{"formula": "4H-SiC/a-Sr₀.₈Ga₀.₂O₁.₁ interface", "xc": "r²SCAN with hybrid band edges", "remark": "a learned potential made the glass", "valence band lineup (4H-SiC measured from Sr₀.₈Ga₀.₂O₁.₁) [eV]": 1.90}
{"formula": "crystalline Ir3Ta on amorphous HfO2 with 2 O/nm² between them", "xc": "r²SCAN with HSE06 band edges", "remark": "a learned potential made the glass; doubtful", "p-type Schottky barrier height [eV]": 3.138}
{"formula": "crystalline CrIr on amorphous Al2O3", "xc": "r²SCAN with HSE06 band edges", "remark": "a learned potential made the glass; doubtful", "p-type Schottky barrier height [eV]": 3.731}
{"formula": "crystalline MoZrN₂/a-Al₂O₃, interfacial oxygen 7 nm⁻²", "xc": "r²SCAN with HSE06 band edges", "remark": "a learned potential made the glass; doubtful", "p-type Schottky barrier height [eV]": 2.909}
{"formula": "crystalline Os₃Tc/a-Al₂O₃, interfacial oxygen 4.5 nm⁻²", "xc": "r²SCAN with HSE06 band edges", "remark": "a learned potential made the glass; doubtful", "p-type Schottky barrier height [eV]": 3.335}
{"formula": "RuTi on amorphous HfSiO4", "xc": "r²SCAN with HSE06 band edges", "remark": "a learned potential made the glass; doubtful", "p-type Schottky barrier height [eV]": 4.658}
{"formula": "largely disordered Zr₃Cu/a-ZrO₂", "xc": "r²SCAN with HSE06 band edges", "remark": "a learned potential made the glass; doubtful", "p-type Schottky barrier height [eV]": 4.243}
{"formula": "TiO (20-1) contact to cubic CsPbBr₃ (100)", "xc": "r²SCAN+rVV10 with HSE06 band edges", "remark": "this method failed a lab check: a barrier's change between two metals on one substrate", "p-type Schottky barrier height [eV]": 0.74}